First-principles data

[r2SCAN] B1 Li1 O4 Si1 (I-4, No. 82): theoretical density = 2.77 g/cm³, energy relative to competing phases = -6 meV atom⁻¹
[r2SCAN] Na3PtO4 (P2/c): theoretical density = 5.89 g/cm³, energy relative to competing phases = 10 meV atom⁻¹, cohesive energy = 3.82 eV atom⁻¹